Computed values

compound & space group & system & method & remark & result & measured \\
\hline
SiAs$_4$Se$_8$ & F-43m, cubic & Vac$_\text{Si}$ defect & r2SCAN+rVV10 with HSE06 band edges & - & E(0/4-) - E$_{VBM}$ 0.40 eV; E$_{CBM}$ - E(0/4-) 0.63 eV & - \\
triniobium octachloride & P-3m1, trigonal & (0001) facet, top layer Cl, then 3 Cl, from the bulk band edges & HSE06 hybrid DFT & - & CBM depth below vacuum 4.09 eV & - \\
L12 ScIr$_3$ & - & (100) facet, top layer half a plane of Ir, then ScIr & r2SCAN meta-GGA & - & surface relaxation Δz of the outer Ir atoms (relative to the slab center, outward positive) -0.26 Å & - \\
(110) stannite copper zinc germanium sulfide surface & I4̄2m, no. 121 & top layer a half layer of Cu₂S₂, then ZnGeS₂ & r2SCAN meta-GGA & - & average surface stress (f$_{xx}$ + f$_{yy}$)/2 (positive in tension) 0.2 N/m & - \\
Ca$_2$BiF & P2$_1$/c, monoclinic & Sn$_\text{Bi}$ defect & r2SCAN+rVV10 with HSE06 band edges & further charges may be stable & luminescence band width at 300 K for capture of an electron by the defect with charge 0 0.35 eV & - \\
YSc$_2$Mg$_6$ & P6/mmm, hexagonal & (10-10) facet, top layer ScMg$_2$, then YMg$_2$ & r2SCAN meta-GGA & - & E$_{surf}$ 0.96 J/m^2 & - \\
tungsten trioxide & Pbcm, orthorhombic & - & r2SCAN meta-GGA & - & calculated E$_g$^dir 1.91 eV; calculated electronic band gap E$_g$ with SOC included 1.83 eV & WO3 (P21/c): smallest direct gap 3.5 eV (direct optical gap, photoelectrochemical); WO3 (monoclinic, P21/c): band gap 2.8 eV \\
Zn$_5$TeSe$_4$ & I-4m2, tetragonal & Te$_\text{Zn}$ defect, 4e site (0, 0, 0.19) & r2SCAN with HSE06 band edges & further charges may be stable & number of unpaired electrons (q = +2) 0.00; number of unpaired electrons (q = +1) 1; number of unpaired electrons (q = 0) 0.00; number of unpaired electrons (q = -2) 0.00 & - \\